Calculated properties

compound, case, method, remark, Arrhenius activation energy of the reaction from the adsorbed state (250 °C) [eV], log10 of the rate constant of the reaction from the adsorbed state in s⁻¹ (250 °C), log10 of the reverse rate constant in s⁻¹ (250 °C), "log10 of the forward rate per site in s⁻¹, ignoring the reverse reaction (250 °C)"
"methylated amorphous SiO2 (a model of SiOCH), with 2.8 Si-CH3 and 1.4 OH per nm², carrying the product of C-H* + RuO4 → C-(RuO4·H)*", "reaction RuO2(OH)(μ-O)* + H2 → RuHO(OH)2(μ-O)*, 1.45 nm² cell, gas at 10 Pa", transition-state theory on HSE06-D3(BJ)//r²SCAN+rVV10, not checked against measurements; one patch of a glass that a learned potential made; the slab may have a lower form, 1.21, -1.0, -6.5, -9.0